La$_{3}$AgSiS$_{7}$ (10$\bar{1}$0) (P6$_{3}$, no. 173), top layer S, then S and La, from the bulk band edges by r²SCAN -> E$_{vac}$ − E$_{CBM}$ 3.6 eV
cubic Mg$_{2}$Ge (110), top layer Mg$_{2}$Ge, then Mg$_{2}$Ge, from the bulk band edges by r²SCAN -> E$_{vac}$ − E$_{CBM}$ 3.6 eV
La$_{2}$Ti$_{2}$O$_{7}$ (010) (Cmc2$_{1}$, no. 36), top layer O, then LaO, from the bulk band edges by HSE -> E$_{vac}$ − E$_{CBM}$ 3.0 eV
AgMo3O6(PO4)2 (P21/m), (10-1) surface, ending in O over MoO3, from the bulk band edges by HSE -> E$_{vac}$ − E$_{CBM}$ 5.1 eV
SrAlB$_{3}$O$_{7}$ (110) (Cmme, no. 67), top layer half a layer of BO, then O, from the bulk band edges by HSE -> E$_{vac}$ − E$_{CBM}$ 1.2 eV
double perovskite Ba$_{2}$DyNbO$_{6}$ (100), top layer O, then 2 Ba, from the bulk band edges by HSE (remark: 4f levels left out) -> E$_{vac}$ − E$_{CBM}$ 0.5 eV
MnAlSi (101) (I4mm, no. 107), top layer half a layer of Si, then Mn, from the bulk band edges by HSE -> E$_{vac}$ − E$_{CBM}$ 3.0 eV
Cu2ZnGeTeS3 (Cm), (20-1) surface, ending in Ge over 2 S, from the bulk band edges by r²SCAN -> E$_{vac}$ − E$_{CBM}$ 4.9 eV
AgAlTeS (Cc), (11-1) surface, ending in Ag over S, from the bulk band edges by r2SCAN+rVV10 -> E$_{vac}$ − E$_{CBM}$ 3.7 eV
YAl$_{3}$Cl$_{12}$ (10$\bar{1}$0) (P3$_{1}$12, no. 151), top layer 2 Cl, then 2 Cl (out of YCl$_{2}$), 2 Al, 2 Cl, 2 Cl, 2 Cl and Y$_{2}$Cl$_{6}$, from the bulk band edges by r2SCAN+rVV10 -> E$_{vac}$ − E$_{CBM}$ 4.1 eV
Li$_{3}$Ga(BO$_{3}$)$_{2}$ (011) (P$\bar{1}$, no. 2), top layer Li, then LiO$_{2}$, from the bulk band edges by HSE -> E$_{vac}$ − E$_{CBM}$ 1.2 eV
KNdGeS$_{4}$ (001) (P2$_{1}$, no. 4), top layer K, then S, from the bulk band edges by HSE (remark: 4f levels left out) -> E$_{vac}$ − E$_{CBM}$ 1.5 eV